First-principles data

crystal	symmetry	case	theory	remark	result
α-cristobalite SiO$_2$(101) with a single-silanol density of 4.9 nm⁻²	-	band of the O-H stretch of OH bonded to Hf and Si (one mode per cell) at the reacting site after the step O-H* + Hf(NEt2)4 → O-Hf(NEt2)3* + HNEt2, 1.6 nm² cell	PBEsol	such values missed their lab check in r2SCAN+rVV10; the product may have lower forms	harmonic frequency 3586 cm⁻¹
hexagonal La2O3	P-3m1	Si on La's site next to Si on La's site, charge 0, C1 but nearly Cs symmetry, local vibrational mode: the 6th highest of 6, mainly a stretch of O-Si	r²SCAN	its lab check passed, but had no case like this	harmonic vibrational frequency 676 cm⁻¹; harmonic vibrational wavenumber with ³⁰Si substituted for ²⁸Si at both Si atoms of the defect 668 cm⁻¹; harmonic LVM frequency with one ¹⁶O located 1.72 Å from the defect Si replaced by ¹⁸O 655 cm⁻¹
diamond-cubic Ge	Fd-3m	S on Ge's site next to interstitial O, at the measured lattice, charge +1, Cs symmetry, local vibrational mode: the 3rd highest of 3	RPBE	the cell may be too small	harmonic wavenumber for a supercell of 64 lattice sites with single-k-point sampling 301 cm⁻¹
bare Co(0001)	-	band of the in-plane vibration of H bonded to three Co (2 modes per cell) at the reacting site after the step aniline → NHPh* + H* (aniline dissociates at a bond to H), 0.8 nm² cell	rev-vdW-DF2	such values missed their lab check in r2SCAN+rVV10; the product may have lower forms	harmonic freq. (intensity-weighted avg.) 854 cm⁻¹
bare (-111) surface of monoclinic HfO$_2$	-	band of the antisymmetric C-H stretch of CH3 bonded to N (the 3rd highest in wavenumber of 3 such; 2 modes per cell) at the reacting site after the step SiMe2(NMe2)2 → SiMe2(NMe2)* + NMe2*, 1.3 nm² cell	rev-vdW-DF2	such values missed their lab check in r2SCAN+rVV10; the product may have lower forms	harmonic freq. (intensity-weighted avg.) 2843 cm⁻¹
β-Si$_3$N$_4$(0001) with 6.0 NH$_2$/nm² and 6.0 NH/nm²	-	gain peak (mostly the antisymmetric deformation of CH3 bonded to C) in the infrared difference spectrum (after less before, reacting groups only, field normal to the surface, 20 cm-1 line width) of the step N-H* + Si(nPr)(OMe)3 → N-Si(nPr)(OMe)2* + MeOH, 1.5 nm² cell	r²SCAN+rVV10	such values missed their lab check in r2SCAN+rVV10; the product may have lower forms	harmonic frequency 1482 cm⁻¹
(NH$_2$ + H)/Si(100)-(2×1) with one pair on every dimer and all pairs oriented alike along the row	-	band of the symmetric N-H stretch of NH2 bonded to Hf and Si (one mode per cell) at the reacting site after the step N-H* + Hf(NEtMe)4 → N-Hf(NEtMe)3* + HNEtMe, 1.2 nm² cell	rev-vdW-DF2	the product may have lower forms	harmonic frequency 3283 cm⁻¹
a-InGaZnO$_4$ surface at a coverage of 6.9 OH/nm²	-	band of the symmetric Sn-C stretch of CH3 bonded to Sn (one mode per cell) at the reacting site before the step O-SnMe3* + H2O → O-SnMe2(OH)* + CH4 (earlier: SnMe4 binds at O-H and loses Me as CH4), 1.2 nm² cell	PBEsol	such values missed their lab check in r2SCAN+rVV10; one small patch, and a learned potential made the glass	harmonic frequency 496 cm⁻¹